compound & space group & case & theory & remark & E_form [eV] \\
\hline
Mg2H2O3 & P-3m1 & neutral interstitial O (O_i), 28-atom cell, chemical potentials of the pure elements & DFT (r2SCAN) & doubtful: it includes the strain energy of another functional's geometry & 1.82 \\
ordered Mg0.5Zn0.5GeO3 & R3 & neutral Mg antisite on the Ge site (Mg_Ge) (site 2 of 2), 40-atom cell, chemical potentials of the pure elements & PBEsol+D3(BJ) & doubtful: it includes the strain energy of another functional's geometry & 2.09 \\